{"compound": "Cu₂B₂Se₃S", "space_group": "C2", "method": "derived from DFT (r2SCAN)", "r2SCAN mean-field band gap underlying one-shot GW [eV]": 1.65}
{"compound": "AgCuAl2S4", "space_group": "I-42m", "method": "derived from DFT (r2SCAN)", "r2SCAN mean-field band gap underlying one-shot GW [eV]": 1.82}
{"compound": "Ag₂HgSiSe₄", "space_group": "Pmn2₁", "system": "start: r²SCAN", "method": "derived from DFT (r2SCAN)", "r2SCAN mean-field band gap underlying one-shot GW [eV]": 0.43}
{"compound": "Ca₄CdO₅", "space_group": "C2/m", "method": "derived from DFT (r2SCAN)", "r2SCAN mean-field band gap underlying one-shot GW [eV]": 3.60}
{"compound": "Hg₂Cd₂ZnSe₅", "space_group": "I4̄m2", "method": "derived from DFT (r2SCAN)", "r2SCAN mean-field band gap underlying one-shot GW [eV]": 0.32}
{"compound": "Al8Sb7P", "space_group": "F-43m", "method": "derived from DFT (r2SCAN)", "r2SCAN mean-field band gap underlying one-shot GW [eV]": 1.01}